According to B3PW91, Cd2HgZnSe4 (Cm) (-1.6% biaxial strain in the (001) plane) has a calculated energy band gap of 1.40 eV.
At the DFT-r2SCAN level, Sc2HfIn3 (P4/mmm, no. 123) shows a unit-cell edge length a of 3.165 Å, a density ρ of 7.760 g/cm^3, an avg. NN distance r_NN of 3.122 Å and a mean Hf–neighbor distance (12 nearest neighbors) of 3.134 Å.
At the DFT-r2SCAN level, LiCuGa2Se2S2 (C2, no. 5) shows a harmonic average of the effective mass of holes over crystal directions of 0.624 m0, an ω_max(Γ) of the simulation cell of 422.7 cm⁻¹ and a LiCuGa2Se4–LiCuGa2S4 mixing energy (I-42m endmembers as reference) of 2.735 meV/atom.
At the DFT (LDA) level, HfZrO4 (Cmmm, no. 65) shows a structural energy difference relative to the P-4m2 form of 87.31 meV/atom.
At the DFT-PBEsol level, Ti2VAlN2 (Imm2, no. 44) shows a lowest optical-branch frequency at the BZ center (negative for an imaginary mode) of 183.8 cm⁻¹.
According to mBEEF, Ta2NbB4 (Immm, no. 71) has a formation energy from the elements of -0.74 eV atom⁻¹.
At the DFT-PBEsol level, Mn2Pt3 (I4/mmm, no. 139) (remark: not the ground state) shows a bulk elastic modulus of 186 GPa.
According to DFT-r2SCAN, Zr3Mn3Co3SiGe2 (Imm2, no. 44) has a formation energy from the elements of -0.22 eV atom⁻¹.